Computed values

Formula, Space group, Case, Theory, Remark, Result
Ta3Nb4Rh, "P4/mmm, no. 123", "(110)-oriented surface, 9.2 Å thick film", r2SCAN meta-GGA, -, workfunction 4.57 eV
SrNi4O8, "R-3m, no. 166", "germanium substitutional on oxygen (site 2 of 2), 1 of 16 replaced", HISS, -, theoretical largest spacing between adjacent energy levels near the Fermi level 1.233 eV; theoretical highest occupied to lowest unoccupied eigenvalue gap 1.233 eV; net spin magnetization integrated over the cell 6 Bohr magnetons; max. atomic spin moment m_s 1.748 Bohr magnetons
Ag3Au3O4, "R-3m, no. 166", -, MACE-MPA-0 (machine-learned potential), -, cell volume per atom 17.5 Å3/atom
InAt3, "C2/m, no. 12", "sheet, thickness of 2 layers", r2SCAN+D3(BJ), -, cleaving energy 0.21 J/m2
In2AsPS6, "Imm2, no. 44", -, HSE06 hybrid DFT, -, average bond length from As to its 4 closest atoms 2.170 Å
SnAs, -, "(100) film, approximately 8 Å thick, with In on the outermost Sn sites", DFT (PBEsol), -, workfunction 4.47 eV
Hf2TaTe6, C2/m, "sheet, 2 layers", r2SCAN+D3(BJ), -, average nearest-neighbor distance ⟨d_NN⟩ 2.837 Å; thickness excluding van der Waals radii 10.56 Å; average interlayer distance d 6.985 Å
Co2Ni2InSb, P-6m2, "neutral In vacancy, 36-atom cell, from the pure elements", r2SCAN meta-GGA, not the ground state; doubtful, defect formation enthalpy ΔH_f 0.14 eV